Fe3ScSiTi (P63mc), double counting: fixed, bands: pbesol, kelvin: 600 by PBEsol+DMFT at 600 K with a fixed double counting => smaller of the magnetic-ion shares of the valence and conduction band edge states in DMFT, taken as 0 when no gap exists or a wide band sets it 0.00 %
Nb3S6Sb (P63/mcm) by r2SCAN+rVV10 => formation energy from the elements -1.11 eV atom⁻¹
BeGaP3Si (R3m) by r2SCAN+rVV10 => cell volume per atom 17.9 Å^3/atom
NiPtS2 (Pmna) by DFT-HSE06 => cell volume per atom 17.3 Å^3/atom
CaF6Li4 (P4/mmm) by DFT-HSE06 => calculated Eg (direct) 9.23 eV
Ca2Cu3Mn3O24Tc6Ti2 (P2) by r2SCAN+U => shear modulus μ 84 GPa, modulus of elasticity 222 GPa
Co6GeIn3Rh2Ti4 (R-3m) by DFT-r2SCAN => cell volume per atom 14.1 Å^3/atom
Co3Rh (110) (Fm-3m) by DFT-r2SCAN => work function 4.87 eV
CoThCl6 (C2/c) by HSE06+D3 => calculated Eg (direct) 4.31 eV, density 4.29 g/cm3
AuCs (P63/mmc) by DFT-r2SCAN => formation energy from the elements -0.24 eV atom⁻¹
In3N (P-3m1) by DFT-r2SCAN => cell volume per atom 22.0 Å^3/atom
Fe3S3SeV (Cc) by r2SCAN+D4 => density 5.32 g/cm3, formation energy with respect to competing phases 65 meV per atom
Ni2O6RuSn (R3) by r2SCAN+U+rVV10 (remark: the magnetic order is undecided) => total magnetic moment per atom 0.00 μ_B/atom
BCo2Ga (C2/m) by DFT-r2SCAN => largest atomic magnetic moment 1.04 Bohr magnetons, Js 0.00 T, magnitude of the spin polarisation of the Fermi-level density of states 0.00 %, ferromagnetic stabilization energy relative to the lowest competing magnetic order -23 meV per magnetic atom
BaHoLi3O4 (Pnma) by DFT-r2SCAN => formation energy from the elements -2.69 eV atom⁻¹
Mn3N12Ti8 (C2/m) by DFT-PBEsol => shear modulus μ 169 GPa, modulus of elasticity 416 GPa